DFT results

amorphous Ga-Zn-O with Ga:Zn = 5:1, O atom (bonded to 2 Ga and 1 Zn; 3.30 Å from the defect) at an O vacancy (charge +2; the missing O was bonded to 3 Ga; nearest metals Ga at 2.0 Å, Ga at 2.2 Å, Ga at 2.2 Å, Ga at 3.1 Å and Ga at 3.6 Å) / HSE06 on r2SCAN geometries (remark: such values missed their lab check; a learned potential made the glass) / ¹⁷O quadrupolar coupling constant C_Q: 6.21 MHz
the reaction Mo(C6H6)2(g) + 3 N2H4(g) → Mo(s) + C6H6(g) + 6 HCN(g) + 6 H2(g) / ωB97M(2) with measured sublimation enthalpies (remark: the same calculation in ωB97M-V missed its lab check) / ΔH_298K for the reaction: 3.31 eV
Aurivillius-phase SrBi2Ta2O9 [Cmc21], As on Ta's site / r²SCAN / QTAIM charge of the As atom with the defect in the 0 charge state: 2.85 e / QTAIM charge of the As atom with the defect in the -2 charge state: 1.85 e
the reaction 9 Cu(P(CH3)3)(acac)(g) + 13 Al(CH3)3(g) → Cu9Al4(s) + 9 Al(acac)(CH3)2(g) + 9 P(CH3)3(g) + 21 CH3(g), acac: acetylacetonate / ωB97M-V with measured sublimation enthalpies and rev-vdW-DF2's formation energy of the solid (remark: this method missed its lab check) / ΔH_298K for the reaction: 12.59 eV
GaAs [F$\bar{4}$3m, #216], Cu interstitial at the Ga core of the vacancy-type Frank partial, Burgers vector b = 1/3⟨111⟩, dislocation line ∥ ⟨110⟩, stacking fault plane (111), most stable core found, defect spacing along the line 16.0 Å / r²SCAN (remark: not checked against measurements; includes the potential of a charged line, which depends on the cell) / +1/-1 charge-state transition energy at the dislocation core, referenced to the bulk valence band edge: 0.62 eV
the reaction BH3* → BH2* + H* on Ru(0001) precovered with 1.3 hfac per nm², 1.59 nm² cell, hfac: hexafluoroacetylacetonate / rev-vdW-DF2 / B–H distance in the transition state, breaking bond: 2.18 Å / imaginary frequency of the transition state (magnitude, rigid slab): 297 cm^-1 / net atomic Bader charges summed over the adsorbate in the transition state: -0.22 e / ZPE(TS) − ZPE(reactant state): -0.10 eV
CoCp(CO)2 adsorbed on Si(110), with one H on each top Si atom, coverage 0.80 per nm², intact / RPBE-D3//r2SCAN+rVV10 (remark: not checked against measurements) / energy of adsorption, negative when adsorption is favorable: -0.41 eV
zircon-type HfSiO$_4$, complex of a P substitutional on Si and a La substitutional on Hf, charge +1, spin 1/2, about C2v symmetry, nucleus: Hf with 8 O at 2.08 to 2.34 Å, 2.15 Å from the atom with the most spin, mean of 2 alike / PBEsol on HSE06 geometries (remark: not a gapped ground state in this method; the isotropic part lacks core polarization) / ¹⁷⁷Hf isotropic hyperfine parameter a$_{iso}$: -5.26 MHz / ¹⁷⁷Hf anisotropic hyperfine parameter b (A∥ = a + 2b): 1.25 MHz
a shorted capacitor of polar (Pca21) ZrO2 (111) between Pd(111) electrodes, 6 cation planes thick, fcc Pd strained to fit the film, abrupt single-domain model, polarization counted from cubic fluorite / r2SCAN+rVV10 (remark: not checked against measurements) / min. principal electrode strain for lattice matching to the film (tensile > 0): -1.7 % / algebraically larger principal strain of the electrode made commensurate with the film (compression negative): 0.9 %
bixbyite In$_2$O$_3$ [Ia$\bar{3}$, #206], complex of interstitial H and a N substitutional on O, spin state with total moment 1 μB for defect charge +3 and 0 μB for defect charge +2, metastable form of the defect at charge +3 / HSE06 (remark: it has rearranged away from the named sites; one charge is never the lowest (negative U); the pair isn't bound at some charges; one vibration describes it poorly; the host also self-traps holes; such barriers missed their lab check, and real ones can be far lower) / classical barrier to hole trapping by the defect in charge state +2, from configuration-coordinate curves: 0.10 eV / Marcus barrier height for hole trapping at the defect with charge +2: 0.09 eV
non-crystalline In–Ga–Zn oxide with [In]:[Ga]:[Zn] = 3:1:1, O atom (bonded to 3 In and 1 Ga; 2.66 Å from the defect) at an O vacancy with one H 2.8 Å away (charge -1; as H on metal; the missing O was bonded to 3 In; the metals nearest to the vacant site are In at 1.6 Å, In at 1.8 Å, In at 2.3 Å, In at 3.2 Å and Ga at 3.6 Å) / LAK on r2SCAN geometries (remark: such values missed their lab check; a learned potential made the glass; it may ionize in a larger cell; metals trap two of the electrons, and in HSE06 such forms are almost never as stable as charge +1) / ¹⁷O quadrupolar coupling constant C_Q: 2.33 MHz
(Zn, Zr)-codoped w-GaN with Zn on 8.33% and Zr on 8.33% of cation sites, (0001) epitaxial film, +2% biaxial strain, alloy modeled by one Ga$_{40}$Zn$_4$Zr$_4$N$_{48}$ SQS, polarization reversal of 48 formula units along the lowest path found without constraints / PBEsol (remark: not checked against measurements) / polarisation switching barrier: 88.7 meV per formula unit
Ti_W in free-standing monolayer Janus 2H-WSSe / rev-vdW-DF2 / favored charge state with the Fermi energy at the gap centre: -1 e
non-crystalline In–Ga–Zn oxide with [In]:[Ga]:[Zn] = 10:1:1, O atom (bonded to 2 In and 1 Zn; 3.16 Å from the defect) at interstitial H (charge -1; as H on metal; nearest metals In at 1.7 Å, Zn at 2.2 Å, Ga at 3.0 Å, In at 3.1 Å and In at 3.5 Å) / r²SCAN (remark: not checked against measurements; a learned potential made the glass; usually not the lowest form at this charge; includes a lasting rearrangement of the glass; without the cell's charged background, about 0.2 eV higher per unit of positive charge; with the core hole its sign may differ) / initial-state O 1s core-level shift (CLS) from the mean O binding energy in the defect-free film: -0.14 eV / initial-state oxygen 1s core-electron binding energy minus that of the same atom without the defect: -0.13 eV
N vacancy near the pseudomorphic Al$_{0.25}$Ga$_{0.75}$N/GaN(0001) interface, 6.2 Å into the GaN from interface 2, the N face, (000-1), of GaN against Al0.25Ga0.75N, total charge +2, reaction: H in the N vacancy → the vacancy + H on a nearby anion / r²SCAN (remark: one path at one site in one model; the products have a lower arrangement; only H's modes are counted; not checked against measurements) / zero-point energy contribution to the forward reaction barrier for hydrogen (¹H): 0.009 eV / ZPE(TS) − ZPE(initial state), D isotope: 0.007 eV / zero-point contribution to the barrier of the back reaction with hydrogen: -0.157 eV / ZPE correction to the reverse activation energy (D): -0.111 eV / ZPE correction to the reaction energy (H): 0.166 eV / zero-point energy contribution to ΔE of reaction, with deuterium: 0.118 eV
bare (111)-oriented gold surface, ordered monolayer of the carboxylic acid C13H23F3O2 (R-COOH → RCOO* + ½ H2, R = 12,12,12-trifluorododecyl) / r2SCAN+rVV10 on rev-vdW-DF2 geometries (remark: not checked against measurements; without the herringbone reconstruction; a small difference, which magnifies errors) / differential reaction energy per molecule from 3.43 to 3.92 molecules/nm² (negative = favorable): -0.7 eV / differential reaction energy per molecule from 3.92 to 4.58 molecules/nm² (negative = favorable): -1.3 eV
β-Si$_3$N$_4$, interstitial Na, +1 charge state, 1 × 10²⁰ defects per cm³, excluding phonon scattering by free carriers / HSE06 (partly with r2SCAN force constants) + T-matrix and Boltzmann transport (remark: the same calculation in r2SCAN missed its lab check on dopants that give free carriers; the defect's scattering is probably a little low; this method makes the pure crystal's conductivity far too high; rough, as an atom is too loosely held to be harmonic) / 300 K lattice thermal conductivity k$_{⊥c}$: 105 W/(m K) / c-axis lattice thermal conductivity κ$_L$ at room temperature: 242 W/(m K)
tetragonal (P42/nmc) Hf0.75Zr0.25O2 with Al on 6.25% of the cation sites and compensating vacancies on 1.56% of the O sites, stress-free, one quasi-random Hf23Zr7Al2O63 cell / r2SCAN+rVV10 (remark: this method missed its lab check; the tetragonal cell is distorted, and is tetragonal only on average; the cell is held, and may deform if free) / orientationally averaged static dielectric constant, clamped cell: 43.1 / lowest principal static dielectric constant at constant strain: 20.9 / middle eigenvalue of the static dielectric tensor at fixed strain: 44.3 / largest principal low-frequency dielectric constant, clamped (fixed strain): 64.2
bare (111)-oriented aluminum surface, Sn atom (in C6H18N3Sn; bonded to 3 N, and to 2 Al of the surface) of reacted Sn(NMe2)4 (split into C6H18N3Sn (on Al) and C2H6N (on Al)), coverage 0.91 × 10¹⁴ cm⁻² / r2SCAN ΔSCF on r2SCAN+rVV10 geometries (remark: not checked against measurements; other products may be lower) / core-level Sn 3d5/2 binding-energy shift (relative to Sn bonded to 4 N in gaseous Sn(NMe2)4, after adding the adsorbate-free surface's work function): -2.40 eV / initial-state part of the Sn 3d5/2 shift (relative to Sn bonded to 4 N in gaseous Sn(NMe2)4, after adding the adsorbate-free surface's work function): 0.45 eV / final-state (screening) part of the Sn 3d5/2 shift (relative to Sn bonded to 4 N in gaseous Sn(NMe2)4, after adding the adsorbate-free surface's work function): -2.85 eV
α-cristobalite SiO$_2$ (101) with silanol number α$_{OH}$ = 4.9 nm⁻² (single silanols), N atom (in C9H17HfN2O3; bonded to 2 C and Hf; accepting an H bond from O; one of 2 alike) of the adsorbed product of the step O-Hf(C5H5)(NMe2)2* + O3 → O-Hf(C5H5)(NMe2)(NMeCH2-OOOH)* (earlier: HfCp(NMe2)3 binds at O-H and loses NMe2 as HNMe2), coverage 0.61 × 10¹⁴ cm⁻² / PBEsol ΔSCF on r2SCAN+rVV10 geometries (remark: not checked against measurements; the product may have lower forms) / N 1s CLS referenced to N bonded to 2 C and Hf in free CpHf(NMe2)3, average of 3 like atoms: 0.75 eV
CaAu$_2$ [Imma, #74] / RPBE + Boltzmann transport (remark: the same calculation in r2SCAN missed its lab check) / phonon-limited electron mean free path at 295 K along the a axis, calculated as ρλ divided by the phonon-limited resistivity: 11.1 nm / EMFP at 295 K, ∥ b (ρλ product / phonon-limited resistivity): 9.55 nm / electron mean free path in the c direction at 295 K, as the ρλ product over the electron-phonon resistivity: 10.3 nm / current-weighted electron MFP along a at 295 K: 11.8 nm / current-weighted electron mean free path along the b axis at 295 K: 10.2 nm / electron mean free path along [001], weighted by contribution to the current, at 295 K: 10.8 nm
3C-SiC, Fe substitutional on Si, 3C polytype, charge +1, spin 1/2, about D2d symmetry, nucleus: Si with 4 C at 1.88 to 1.91 Å, 3.1 Å from the atom with the most spin, mean of 8 alike / PBEsol on HSE06 geometries (remark: the ground state is unsure; may be spin-contaminated; not a gapped ground state in this method; the isotropic part lacks core polarization) / isotropic part of the ²⁹Si hyperfine tensor: -8.34 MHz / A$_{dip}$(²⁹Si) (A∥ = A$_{iso}$ + 2A_dip): -1.35 MHz
Ge (Fd-3m) with S on 1.56% of the Ge sites (6.8×10²⁰ cm⁻³), periodic array of neutral dopants, at the undoped r2SCAN lattice / r²SCAN / mean Δa/a$_0$ (free cell): 0.163 % / linear lattice dilation per unit dopant density: 2.38 Å^3
GaSb [F$\bar{4}$3m, #216], tensile axis ∥ [221], all other σ$_{ij}$ = 0 / r²SCAN / ΔV/V$_0$ at 1% tensile strain: 0.6 % / ΔV/V$_0$ at 2.5% tensile strain: 1.5 % / ΔV/V$_0$ at 5% tensile strain: 3.1 % / ΔV/V$_0$ at 7.5% tensile strain: 4.6 % / ΔV/V$_0$ at 10% tensile strain: 6.1 % / ΔV/V$_0$ at 12.5% tensile strain: 7.5 %
the reaction CHCCHCC* → CCCHCC* + H* on Al/Co-terminated CoAl(110) precovered with 3.3 I per nm², 0.91 nm² cell / harmonic transition-state theory on optB88-vdW//rev-vdW-DF2 (remark: the same calculation in rev-vdW-DF2 missed its lab check on clean surfaces' barriers; the barrier may be too high, as the path starts above the reactants' lowest state) / log10 k$_{fwd}$ (s⁻¹) at 200 °C: 1.5 / log10 k$_{fwd}$ (s⁻¹) at 300 °C: 3.6 / log10 k$_{fwd}$ (s⁻¹) at 400 °C: 5.1 / log10 of the site-normalized backward rate constant in s⁻¹ at unit coverages, 300 °C: 3.8
amorphous In-Zn-O with In:Zn = 5:1, O atom (bonded to 4 In at 2.10 to 2.39 Å), pristine structure from quench run 6 / LAK on r2SCAN geometries (remark: such values missed their lab check; a learned potential made the glass) / ¹⁷O quadrupolar coupling constant C_Q: -4.10 MHz
MoP [P$\bar{6}$m2, #187], vanadium diffusion via vacancies, Mo-site substitutional–vacancy pair, vacancy also on the Mo site / PBEsol on r2SCAN geometries (remark: not checked against measurements) / E$_b$(solute–vacancy), with E$_b$ > 0 for attraction: 0.00 eV
Rh(cyclo[CCH$_2$CH$_2$CHCHCH$_2$CH$_2$CH]) on Rh(211) system with 15.0 coadsorbed O atoms per nm² present beforehand, supercell area of 1.07 nm² / optB88-vdW//rev-vdW-DF2 (remark: the same calculation in rev-vdW-DF2 missed its lab check on clean surfaces; the surface itself rearranges; the search may have missed a lower arrangement of the layer) / formation energy relative to Rh(s), CH$_4$(g) and H$_2$(g): 7.30 eV
bare W(110) facet, reaction CoCp2 → Co(C5H5)* + C5H5* (dissociative adsorption), 1.13 nm² supercell / r2SCAN+rVV10 (remark: not checked against measurements) / overall reaction energy, from the separated reactants to the product: -5.55 eV
Ge(100)(2×1) with 0.5 ML OH and 0.5 ML H paired on each dimer, with OH confined to one side of the row, W atom (in F5W; bonded to 5 F, and to O of the surface) of the adsorbed product of the step O-H* + WF6 → O-WF5* + HF, coverage 0.78 × 10¹⁴ cm⁻² / r2SCAN+rVV10 (remark: the product may have lower forms) / smallest bond length d(W–F): 1.84 Å / largest bonded W–F distance: 1.89 Å / W–O bond length to the surface: 1.80 Å / height above the topmost non-hydrogen atom of the adsorbate-free surface: 1.0 Å
hexagonal La$_2$O$_3$ [P$\bar{3}$m1, #164], Mn substitutional on La, charge -1, spin 5/2, about C3v symmetry, nucleus: La with 7 O at 2.39 to 2.73 Å, 5.83 Å from the atom with the most spin, mean of 3 alike / HSE06 / spin-up minus spin-down electron count in the atom's Voronoi cell: 0.000 electrons
bare (111)-oriented nickel surface, ordered monolayer of the thiol C6HF5S (R-SH → RS* + ½ H2, R = pentafluorophenyl), grafting density 3.85 molecules/nm², 2 per simulation cell / BEEF-vdW on rev-vdW-DF2 geometries (remark: not checked against measurements; uncertain by about 0.2 μB) / change in spin moment of the ferromagnetic slab upon adsorption: -0.4 μB per molecule